Formula	Symmetry	System	Method	Remark	E_f [eV]
CdZnS2	No. 115	neutral O interstitial defect (O_{i}), 32-atom supercell, referenced to the pure elements	hybrid DFT (HSE06)	doubtful: it includes the strain energy of another functional's geometry	0.47
ZnAl2Se4	P-42m	neutral Al vacancy, 56-atom cell, from the pure elements	MACE-MPA-0 (machine-learned potential)	-	3.88